an O vacancy that has trapped two H in amorphous Ga–Zn oxide of composition Ga:Zn = 1:1 (site mean) was studied in HISS + transition-state theory with r²SCAN prefactors (remark: a learned potential made the glass; not checked against measurements), where its common logarithm of the jump frequency in s⁻¹ for the lowest-barrier H migration step among metal cations, charge state 0, at 100 °C equals -1.4, its common logarithm of the jump frequency in s⁻¹ for the lowest-barrier H migration step among metal cations, charge state 0, at 250 °C equals 2.8 and its common logarithm of the jump frequency in s⁻¹ for the lowest-barrier H migration step among metal cations, charge state 0, at 400 °C equals 5.2.
Within HSE06 (relaxed in HSE06) + transition-state theory with r²SCAN prefactors, H2 as a molecular interstitial in an amorphous InGaZnO4 model obtained by cooling at 3 K ps⁻¹ (averaged over void-adjacent sites) (remark: a learned potential made the glass; not checked against measurements) is found to have a log10 of the lowest-energy-barrier H2 hop rate per second at 100 °C (charge 0) of 0.0, a log10 of the lowest-energy-barrier H2 hop rate per second at 250 °C (charge 0) of 3.5 and a log10 of the lowest-energy-barrier H2 hop rate per second at 400 °C (charge 0) of 5.5.
Within r²SCAN + transition-state theory, an O vacancy holding one H in amorphous In-Ga-Zn oxide (In:Ga:Zn = 2:1:2) (mean over sites) (remark: a learned potential made the glass; not checked against measurements) is found to have a common logarithm of the jump frequency in s⁻¹ for the lowest-barrier H migration step among metal cations, charge state +1, at 100 °C of -9.9, a common logarithm of the jump frequency in s⁻¹ for the lowest-barrier H migration step among metal cations, charge state +1, at 250 °C of -3.3 and a common logarithm of the jump frequency in s⁻¹ for the lowest-barrier H migration step among metal cations, charge state +1, at 400 °C of 0.4.
an O vacancy that has trapped two H in amorphous Ga–Zn oxide of composition Ga:Zn = 2:1 (site mean) was studied in DD-PBE0 + transition-state theory with r²SCAN prefactors (remark: a learned potential made the glass; not checked against measurements), where its log10(Γ/s⁻¹) of the minimum-barrier 2 H(metal) → H2 transition, q = 0, T = 100 °C equals -6.1, its log10(Γ/s⁻¹) of the minimum-barrier 2 H(metal) → H2 transition, q = 0, T = 250 °C equals -0.6 and its log10(Γ/s⁻¹) of the minimum-barrier 2 H(metal) → H2 transition, q = 0, T = 400 °C equals 2.4.
an O vacancy in amorphous In-Zn oxide (In:Zn = 1:5) (mean over sites) was studied in DD-PBE0 + transition-state theory with r²SCAN prefactors (remark: a learned potential made the glass; not checked against measurements), where its order of magnitude (log10) of the per-second rate of the vacancy's lowest-barrier move at 100 °C, charge state +2 equals 4.2, its order of magnitude (log10) of the per-second rate of the vacancy's lowest-barrier move at 250 °C, charge state +2 equals 6.7 and its order of magnitude (log10) of the per-second rate of the vacancy's lowest-barrier move at 400 °C, charge state +2 equals 8.1.
Within HSE06 + transition-state theory with r²SCAN prefactors, (H2)_i in amorphous In–Ga–Zn–O (In:Ga:Zn = 2:1:3) (averaged over void-adjacent sites) (remark: a learned potential made the glass; not checked against measurements) is found to have a log10 rate constant (s⁻¹) for the lowest-barrier conversion of H2 into one metal-bound H and a hydroxyl, q = 0, T = 100 °C of 6.4, a log10 rate constant (s⁻¹) for the lowest-barrier conversion of H2 into one metal-bound H and a hydroxyl, q = 0, T = 250 °C of 8.0 and a log10 rate constant (s⁻¹) for the lowest-barrier conversion of H2 into one metal-bound H and a hydroxyl, q = 0, T = 400 °C of 9.0.
hydrogen interstitial defect in a-In-Zn-O, In/Zn = 2/1 (site mean) was studied in DD-PBE0 + transition-state theory with r²SCAN prefactors (remark: a learned potential made the glass; not checked against measurements), where its common logarithm of the proton jump frequency in s⁻¹ from one O to another over the lowest barrier, charge state +1, at 100 °C equals 4.5, its common logarithm of the proton jump frequency in s⁻¹ from one O to another over the lowest barrier, charge state +1, at 250 °C equals 6.9 and its common logarithm of the proton jump frequency in s⁻¹ from one O to another over the lowest barrier, charge state +1, at 400 °C equals 8.1.
interstitial H in amorphous In-Ga-Zn oxide (In:Ga:Zn = 1:1:2) (mean over sites) was studied in HSE06 (relaxed in HSE06) + transition-state theory with r²SCAN prefactors (remark: a learned potential made the glass; not checked against measurements), where its common logarithm of the proton jump frequency in s⁻¹ from one O to another over the lowest barrier, charge state +1, at 100 °C equals 4.4, its common logarithm of the proton jump frequency in s⁻¹ from one O to another over the lowest barrier, charge state +1, at 250 °C equals 6.9 and its common logarithm of the proton jump frequency in s⁻¹ from one O to another over the lowest barrier, charge state +1, at 400 °C equals 8.1.
an O vacancy holding two H in amorphous In-Ga-Zn oxide (In:Ga:Zn = 3:1:2) (site mean) was studied in r²SCAN + transition-state theory (remark: a learned potential made the glass; not checked against measurements; in r2SCAN it would probably ionise first at some sites), where its common logarithm of the jump frequency in s⁻¹ for the lowest-barrier H migration step among metal cations, charge state 0, at 100 °C equals 1.9, its common logarithm of the jump frequency in s⁻¹ for the lowest-barrier H migration step among metal cations, charge state 0, at 250 °C equals 4.9 and its common logarithm of the jump frequency in s⁻¹ for the lowest-barrier H migration step among metal cations, charge state 0, at 400 °C equals 6.6.
an O vacancy that has trapped two H in amorphous In–Ga oxide of composition In:Ga = 1:1 (site mean) was studied in HISS + transition-state theory with r²SCAN prefactors (remark: a learned potential made the glass; not checked against measurements), where its common logarithm of the jump frequency in s⁻¹ for the lowest-barrier H migration step among metal cations, charge state 0, at 100 °C equals -5.3, its common logarithm of the jump frequency in s⁻¹ for the lowest-barrier H migration step among metal cations, charge state 0, at 250 °C equals 0.0 and its common logarithm of the jump frequency in s⁻¹ for the lowest-barrier H migration step among metal cations, charge state 0, at 400 °C equals 2.9.
Within HISS + transition-state theory with r²SCAN prefactors, O vacancy in amorphous Ga–Zn–O with a cation ratio Ga:Zn of 1:5 (site mean) (remark: a learned potential made the glass; not checked against measurements) is found to have an order of magnitude (log10) of the per-second rate of the vacancy's lowest-barrier move at 100 °C, charge state +2 of 1.3, an order of magnitude (log10) of the per-second rate of the vacancy's lowest-barrier move at 250 °C, charge state +2 of 4.7 and an order of magnitude (log10) of the per-second rate of the vacancy's lowest-barrier move at 400 °C, charge state +2 of 6.5.
Within DD-PBE0 + transition-state theory with r²SCAN prefactors, H at an interstitial site in amorphous In-Ga-Zn oxide (In:Ga:Zn = 5:1:3 at. ratio) (site mean) (remark: a learned potential made the glass; not checked against measurements; in r2SCAN it would probably ionise first at some sites; a larger cell would probably lower r2SCAN's barrier at some sites) is found to have a common logarithm of the jump frequency in s⁻¹ for the lowest-barrier H migration step among metal cations, charge state -1, at 100 °C of 2.7, a common logarithm of the jump frequency in s⁻¹ for the lowest-barrier H migration step among metal cations, charge state -1, at 250 °C of 5.7 and a common logarithm of the jump frequency in s⁻¹ for the lowest-barrier H migration step among metal cations, charge state -1, at 400 °C of 7.3.
Within DD-PBE0 + transition-state theory with r²SCAN prefactors, an O vacancy holding one H in amorphous In-Ga oxide (In:Ga = 3:1) (mean over sites) (remark: a learned potential made the glass; not checked against measurements; in r2SCAN it would probably ionise first at some sites) is found to have a common logarithm of the jump frequency in s⁻¹ for the lowest-barrier H migration step among metal cations, charge state +1, at 100 °C of -8.6, a common logarithm of the jump frequency in s⁻¹ for the lowest-barrier H migration step among metal cations, charge state +1, at 250 °C of -2.4 and a common logarithm of the jump frequency in s⁻¹ for the lowest-barrier H migration step among metal cations, charge state +1, at 400 °C of 1.0.
Within DD-PBE0 + transition-state theory with r²SCAN prefactors, H at an interstitial site in amorphous In-Ga-Zn oxide (In:Ga:Zn = 5:1:6 at. ratio) (site mean) (remark: a learned potential made the glass; not checked against measurements; in r2SCAN it would probably ionise first at some sites) is found to have a common logarithm of the jump frequency in s⁻¹ for the lowest-barrier H migration step among metal cations, charge state -1, at 100 °C of 2.5, a common logarithm of the jump frequency in s⁻¹ for the lowest-barrier H migration step among metal cations, charge state -1, at 250 °C of 5.5 and a common logarithm of the jump frequency in s⁻¹ for the lowest-barrier H migration step among metal cations, charge state -1, at 400 °C of 7.2.
Within DD-PBE0 + transition-state theory with r²SCAN prefactors, an O vacancy occupied by a single H atom in amorphous In-Ga-Zn-O (In:Ga:Zn = 1:2:1) (site mean) (remark: a learned potential made the glass; not checked against measurements; in r2SCAN it would probably ionise first at some sites) is found to have a lg(k/s⁻¹) at 100 °C of the lowest-barrier reaction turning metal-bound H into hydroxyl, q = +1 of -3.7, a lg(k/s⁻¹) at 250 °C of the lowest-barrier reaction turning metal-bound H into hydroxyl, q = +1 of 1.2 and a lg(k/s⁻¹) at 400 °C of the lowest-barrier reaction turning metal-bound H into hydroxyl, q = +1 of 3.9.
a V_O+2H complex in a-Ga2O3 (site mean) was studied in r²SCAN + transition-state theory (remark: a learned potential made the glass; not checked against measurements), where its log10(Γ/s⁻¹) of the minimum-barrier 2 H(metal) → H2 transition, q = 0, T = 100 °C equals -4.4, its log10(Γ/s⁻¹) of the minimum-barrier 2 H(metal) → H2 transition, q = 0, T = 250 °C equals 0.6 and its log10(Γ/s⁻¹) of the minimum-barrier 2 H(metal) → H2 transition, q = 0, T = 400 °C equals 3.4.
Within HSE06 + transition-state theory with r²SCAN prefactors, H at an interstitial site in amorphous In-Ga-Zn oxide (In:Ga:Zn = 1:3:6 at. ratio) (site mean) (remark: a learned potential made the glass; not checked against measurements; in r2SCAN it would probably ionise first at some sites) is found to have a common logarithm of the jump frequency in s⁻¹ for the lowest-barrier H migration step among metal cations, charge state -1, at 100 °C of 2.8, a common logarithm of the jump frequency in s⁻¹ for the lowest-barrier H migration step among metal cations, charge state -1, at 250 °C of 5.7 and a common logarithm of the jump frequency in s⁻¹ for the lowest-barrier H migration step among metal cations, charge state -1, at 400 °C of 7.4.
(H2)_i in amorphous In–Ga–Zn–O (In:Ga:Zn = 1:3:2) (averaged over void-adjacent sites) was studied in HISS + transition-state theory with r²SCAN prefactors (remark: a learned potential made the glass; not checked against measurements), where its log10 rate constant (s⁻¹) for the lowest-barrier conversion of H2 into one metal-bound H and a hydroxyl, q = 0, T = 100 °C equals 0.5, its log10 rate constant (s⁻¹) for the lowest-barrier conversion of H2 into one metal-bound H and a hydroxyl, q = 0, T = 250 °C equals 3.8 and its log10 rate constant (s⁻¹) for the lowest-barrier conversion of H2 into one metal-bound H and a hydroxyl, q = 0, T = 400 °C equals 5.6.
an O vacancy holding one H in amorphous In-Sn-Zn oxide (In:Sn:Zn = 3:1:2) (mean over sites) was studied in r²SCAN + transition-state theory (remark: a learned potential made the glass; not checked against measurements; in r2SCAN it would probably ionise first at some sites), where its lg(k/s⁻¹) at 100 °C of the lowest-barrier reaction turning metal-bound H into hydroxyl, q = +1 equals -0.3, its lg(k/s⁻¹) at 250 °C of the lowest-barrier reaction turning metal-bound H into hydroxyl, q = +1 equals 3.5 and its lg(k/s⁻¹) at 400 °C of the lowest-barrier reaction turning metal-bound H into hydroxyl, q = +1 equals 5.7.
(H2)_i in a-In2O3 (averaged over void-adjacent sites) was studied in HSE06 + transition-state theory with r²SCAN prefactors (remark: a learned potential made the glass; not checked against measurements), where its log10 of the lowest-energy-barrier H2 hop rate per second at 100 °C (charge 0) equals 1.6, its log10 of the lowest-energy-barrier H2 hop rate per second at 250 °C (charge 0) equals 4.7 and its log10 of the lowest-energy-barrier H2 hop rate per second at 400 °C (charge 0) equals 6.5.
Within r²SCAN + transition-state theory, interstitial H in amorphous In-Ga-Zn oxide (In:Ga:Zn = 3:2:1) (mean over sites) (remark: a learned potential made the glass; not checked against measurements; in r2SCAN it would probably ionise first at some sites) is found to have a common logarithm of the jump frequency in s⁻¹ for the lowest-barrier H migration step among metal cations, charge state -1, at 100 °C of 3.3, a common logarithm of the jump frequency in s⁻¹ for the lowest-barrier H migration step among metal cations, charge state -1, at 250 °C of 6.1 and a common logarithm of the jump frequency in s⁻¹ for the lowest-barrier H migration step among metal cations, charge state -1, at 400 °C of 7.6.
H at an interstitial site in amorphous In-Ga-Zn oxide (In:Ga:Zn = 2:1:1 at. ratio) (site mean) was studied in HSE06 + transition-state theory with r²SCAN prefactors (remark: a learned potential made the glass; not checked against measurements; only 8 of 32 sites gave a value; in r2SCAN it would probably ionise first at some sites; a larger cell would probably lower r2SCAN's barrier at most sites), where its lg(k/s⁻¹) at 100 °C of the lowest-barrier reaction turning metal-bound H into hydroxyl, q = -1 equals -1.1, its lg(k/s⁻¹) at 250 °C of the lowest-barrier reaction turning metal-bound H into hydroxyl, q = -1 equals 3.0 and its lg(k/s⁻¹) at 400 °C of the lowest-barrier reaction turning metal-bound H into hydroxyl, q = -1 equals 5.3.
Within HISS + transition-state theory with r²SCAN prefactors, an O vacancy that has trapped two H in amorphous In–Zn oxide of composition In:Zn = 1:3 (site mean) (remark: a learned potential made the glass; not checked against measurements) is found to have a common logarithm of the jump frequency in s⁻¹ for the lowest-barrier H migration step among metal cations, charge state 0, at 100 °C of 4.3, a common logarithm of the jump frequency in s⁻¹ for the lowest-barrier H migration step among metal cations, charge state 0, at 250 °C of 6.9 and a common logarithm of the jump frequency in s⁻¹ for the lowest-barrier H migration step among metal cations, charge state 0, at 400 °C of 8.3.
Within HSE06 + transition-state theory with r²SCAN prefactors, an O vacancy holding one H in amorphous In-Ga oxide (In:Ga = 1:2) (mean over sites) (remark: a learned potential made the glass; not checked against measurements) is found to have a common logarithm of the jump frequency in s⁻¹ for the lowest-barrier H migration step among metal cations, charge state +1, at 100 °C of -5.7, a common logarithm of the jump frequency in s⁻¹ for the lowest-barrier H migration step among metal cations, charge state +1, at 250 °C of -0.3 and a common logarithm of the jump frequency in s⁻¹ for the lowest-barrier H migration step among metal cations, charge state +1, at 400 °C of 2.7.